Computed values

Calculations on Fe2Ni6Rh [C2/m] with r2SCAN yield a N(E$_{F}$) of 0.70 per eV per atom.
With r2SCAN, we obtain for Pt$_{2}$Sc$_{2}$Sr [I4/mmm] a N(E$_{F}$) of 0.56 per eV per atom.
With r2SCAN+rVV10, we obtain for Sr$_{4}$SbAsN [Cmcm] a N(E$_{F}$) of 0.49 per eV per atom.
Calculations on RhNiScY [F$\bar{4}$3m] with r2SCAN yield a N(E$_{F}$) of 0.57 per eV per atom.